r²SCAN + T-matrix and Boltzmann transport predicts that S incorporated on the C sublattice (SC) in 3C-silicon carbide (+2 charge state, 1 × 10²⁰ defects per cm³, excluding phonon scattering by free carriers) (remark: this method missed its lab check on dopants that give free carriers; may not be converged in the phonon mesh) has a κ_lat at 300 K with the defects modeled as pure mass disorder of 392 W/(m K).